When Ge₄La₃Pd₂ (C2/m, no. 12) ([010] axis strained uniaxially by +1%) is calculated with r2SCAN meta-GGA, the largest La–ligand distance in the first coordination shell is 3.370 Å and the ⟨ε⊥⟩ is -0.371 %.

We ran PBEsol+DMFT on Al₂Fe₃ (Fdd2, no. 43) (biaxially strained by -1.6% in the (010) plane) and found that its largest screened d-shell local moment in the paramagnetic phase is 1.176 μ_B, its largest instantaneous d-shell moment m_inst is 2.035 μ_B and its mass enhancement factor is 2.629.

We ran rev-vdW-DF2 on AlIn3Br12 (C2) (+2.4% biaxial strain in the (100) plane, other dimensions held) and found that its strain energy per atom is 5.013 meV atom⁻¹ and its half-trace of the in-plane stress tensor (compression negative) is 1.151 GPa.

When CO₂ (P4₂/mnm, no. 136) (pressure: 1.5 GPa) is calculated with GLLB-SC, the calculated energy band gap is 11.0 eV.